[PBEsol+SOC] CuCaTeF (space group P4/nmm, tetragonal), -0.75% biaxial strain in the (001) plane: computed band gap = 1.59 eV
[DFT-PBEsol] Nb2Ca4O9 (space group P63/m, hexagonal): mean electron effective mass = 1.85 m_e
[DFT (LDA)] Pb3SiO8 (space group Cmmm, orthorhombic): volume = 12.0 Å³/atom
[DFT-PBEsol] WScN3 (space group Pm, monoclinic), on the lattice of YWN3: mean distance to the nearest neighbour = 1.946 Å, mean distance from the Sc site to its 6 nearest neighbours = 2.280 Å
[PET-OMat-S (machine-learned potential)] SnHf2 (space group Cmmm, orthorhombic): volume = 21.8 Å³/atom
[DFT-HSE06] Ni5Co3 (space group P2/m, monoclinic) (remark: doubtful: the cell isn't fully relaxed): volume = 11.3 Å³/atom
[HISS] Hg2CeSr (space group P4/mmm, tetragonal): density of states within about 0.4 eV of the Fermi level = 0.999 states/eV per atom, spin polarisation near the Fermi level = 51.70 %, largest spin moment on one atom = 1.193 μB
[PET-MAD-S 1.6 (machine-learned potential)] SrSnTe2 (space group R-3m) (remark: without LO-TO splitting): highest zone-center phonon frequency = 137 cm-1